Ga3 Ir1 Sr4 (No. 25); r²SCAN; formation energy: -0.47 eV/atom
Al1 Mg3 Sr4 (No. 123); r²SCAN; formation energy: -0.07 eV/atom
Ca3 N1 Sr1 (No. 14); r²SCAN+rVV10; formation energy: -0.48 eV/atom
Bi2 In1 La1 (No. 123); r²SCAN+rVV10; formation energy: -0.64 eV/atom
Ca1 P2 Pd2 (No. 123); r²SCAN; formation energy: -0.89 eV/atom
Ni5 Si1 (No. 8); r²SCAN; formation energy: -0.18 eV/atom
C9H6Cl4N4O2 (No. 2); r²SCAN+rVV10; formation energy: -0.27 eV/atom
Al4 Si1 Sr2 Zn3 (No. 115); r²SCAN; formation energy: -0.29 eV/atom
Co7 Fe1 (No. 47); r²SCAN; formation energy: 0.00 eV/atom
Ag5 La6 Rh1 (No. 65); r²SCAN; formation energy: -0.34 eV/atom
Cl6 Hf1 In1 Na1 (No. 163); r²SCAN+rVV10; formation energy: -1.92 eV/atom
Au3 Hf2 (No. 129); r²SCAN; formation energy: -0.61 eV/atom
Al2 Fe1 Pd1 Pt2 Ti2 (No. 115); r²SCAN; formation energy: -0.86 eV/atom
Na2 Nb2 S1 Se3 (No. 156); r²SCAN; formation energy: -1.25 eV/atom
Li2CuCo(PO4)2 (P21/m); r²SCAN+U; formation energy: -2.18 eV/atom
Ag2 Ba1 Br8 Np1 (No. 2); r²SCAN+U; formation energy: -1.43 eV/atom
Au1 Ge1 Na1 Te3 (No. 11); r²SCAN+rVV10; formation energy: -0.31 eV/atom
Co6 Nb3 Ta4 (No. 166); r²SCAN; formation energy: -0.11 eV/atom
La2Ni4Ge3P (P4mm); r²SCAN; formation energy: -0.80 eV/atom
C6H18Cl4N2Pd (No. 2); r²SCAN+rVV10; formation energy: -0.40 eV/atom
Au1 La2 Pd1 Pt1 (No. 11); r²SCAN; formation energy: -0.95 eV/atom
Cs2 O13 U2 W2 (No. 2); r²SCAN; formation energy: -2.79 eV/atom
Ti2ZnAl (P4/mmm); r²SCAN; formation energy: -0.36 eV/atom
Au1 Ba1 Ga1 Pt3 (No. 187); r²SCAN; formation energy: -0.72 eV/atom
Cl6 In1 K1 Na2 (No. 146); r²SCAN+rVV10; formation energy: -1.90 eV/atom
FeNi2 (Cmcm); r²SCAN; formation energy: -0.10 eV/atom
monoclinic SrCrO4; r²SCAN; formation energy: -2.55 eV/atom [experiment: formation enthalpy = -1435 kJ/mol (monoclinic)]
Cu1 P1 S4 (No. 15); r²SCAN+rVV10; formation energy: -0.20 eV/atom
Lu6 O17 Si4 (No. 13); r²SCAN; formation energy: -3.56 eV/atom
FeNi6Ge (P4/mmm); r²SCAN; formation energy: -0.17 eV/atom
Bi2 Si1 Ti4 (No. 140); r²SCAN; formation energy: -0.51 eV/atom
Mn1 Ru2 Ta1 (No. 123); r²SCAN; formation energy: -0.39 eV/atom